formula  space group  case  theory  remark  result  expt.
Y2Te2S  Pnma  -  r²SCAN+rVV10  -  average volume per atom 29 A^3/atom  -
NaSiBO4  P6_3  -  evGW0 from r²SCAN  -  evGW0 direct band gap 9.56 eV  -
MgTa2O5  Cmc21  -  r2SCAN meta-GGA  -  crystallographic density D_x 8.61 g/cm^3; formation energy ΔE_cp relative to the most competing phases 13 meV atom⁻¹; cohesive energy 6.94 eV atom⁻¹  -
Na7VO6  Pna21  -  r2SCAN meta-GGA  -  average volume per atom 14 A^3/atom  -
Nb5Mg3Ca  P2_1/m  -  r2SCAN meta-GGA  -  formation enthalpy 0.0 eV atom⁻¹  -
Ir2SnO6  P-31m  -  r²SCAN+rVV10  -  crystallographic density D_x 9.97 g/cm^3; formation energy ΔE_cp relative to the most competing phases 194 meV atom⁻¹; cohesive energy 5.09 eV atom⁻¹; DOS(E_F) 0.21 per eV per atom  -
Co5Y4NaC5  P4_2/m  -  r2SCAN meta-GGA  -  max. atomic moment 1.48 μ_B; magnetization 0.00 T; abs((N_↑ − N_↓)/(N_↑ + N_↓)) at E_F 0.00 %  -
HfGeAs2  Pmm2  -  r²SCAN+rVV10  -  average volume per atom 19 A^3/atom  -
Cu2BeO4  Fd-3m  -  HSE06 hybrid DFT  -  calculated bandgap 1.8 eV  -
BaCrO4  R-3m  no spin  r²SCAN+U  -  crystallographic density D_x 4.12 g/cm^3  BaCrO4 (Pnma): density = 4.5 g/cm³ (288 K, printed as specific gravity)
Be8Pd7Co  Pm-3m  -  r2SCAN meta-GGA  the magnetic order is undecided  max. atomic moment 0.58 μ_B; magnetization 0.02 T; abs((N_↑ − N_↓)/(N_↑ + N_↓)) at E_F 18 %; min(E_non-FM) − E_FM 3 meV per magnetic atom  -
Au2CmBr5  P-1  -  r²SCAN+rVV10  -  crystallographic density D_x 7.30 g/cm^3; formation energy ΔE_cp relative to the most competing phases 95 meV atom⁻¹; cohesive energy 3.39 eV atom⁻¹  -
RuSiO3  C2/c  no spin  r2SCAN meta-GGA  -  formation enthalpy -1.8 eV atom⁻¹  -
Fe8NbZr2Sc  R3m  (10-14)-oriented surface  r²SCAN+rVV10  -  surface formation energy 2.7 J/m^2  -
Ge5OSe4  P2_1/c  -  r²SCAN+rVV10  -  calculated minimum direct band gap 0.18 eV  -
Ba3(BO3)Br3  P-1  -  r²SCAN+rVV10  -  G-modulus 13 GPa; Young's modulus 35 GPa  -